Simulation summary

When an O atom (bonded to 2 In, 1 Ga and 1 Zn; 3.04 Å from the defect) at interstitial H (charge -1; as H on metal; nearest metals In at 1.8 Å, In at 2.3 Å, Ga at 3.2 Å, Zn at 3.5 Å and Ga at 3.5 Å) in low-density a-InGaZnO4 model with ρ = 5.53 g·cm⁻³ is calculated with HSE06 on r2SCAN geometries (remark: such values missed their lab check; a learned potential made the glass; usually not the lowest form at this charge; the sign means little, as η is near 1), the ¹⁷O quadrupole coupling C_Q (eQV_zz/h) is -2.52 MHz.